| formula | space group | method | result |
|---|---|---|---|
| C$_{3}$H$_{10}$Mn$_{2}$N$_{2}$Se$_{2}$ | No. 36 | r2SCAN+rVV10 | mean electron effective mass 2.70 m_e |
| Zr-Cu-Au compound ZrCuAu | No. 107 | r²SCAN | mean Bader charge (Zr) 1.59 e; mean Bader charge (Cu) -0.40 e; mean Bader charge (Au) -1.19 e |
| Y$_{3}$Mg$_{3}$RhCuAu | No. 174 | r²SCAN | nearest neighbours (Mg–Cu) 2.68 Å; nearest neighbours (Mg–Au) 2.91 Å; nearest neighbours (Y–Rh) 2.92 Å |
| Hf-Ga-Al compound HfGa$_{2}$Al$_{8}$ | No. 71 | r²SCAN | interband ε2 (0.5 eV) 111; interband ε2 (0.75 eV) 94; interband ε2 (1 eV) 64; interband ε2 (1.25 eV) 51; interband ε2 (1.5 eV) 43; interband ε2 (2 eV) 35 |
| PdSeIBr | No. 2 | r2SCAN+rVV10 | energy above hull 33 meV/atom; cohesive energy 2.79 eV/atom; density 5.90 g/cm³; formation energy with spin-orbit coupling -0.264 eV/atom |
| C$_{4}$H$_{14}$Cl$_{2}$N$_{2}$Pd | No. 14 | r2SCAN+rVV10 | mean electron effective mass 5.40 m_e |
| Hf-Ti-Rh compound Hf$_{4}$TiRh$_{3}$ | No. 47 | r²SCAN | elastic constant (C44) 75.9 GPa; elastic constant (C55) 56.1 GPa; elastic constant (C66) 54.2 GPa |
| calcium platinum silicide (Ca$_{3}$Pt$_{2}$Si$_{4}$) | No. 12 | r²SCAN | elastic constant (C11) 114 GPa; elastic constant (C12) 62.3 GPa; elastic constant (C13) 65.6 GPa; elastic constant (C22) 179 GPa; elastic constant (C23) 71.9 GPa; elastic constant (C33) 136 GPa |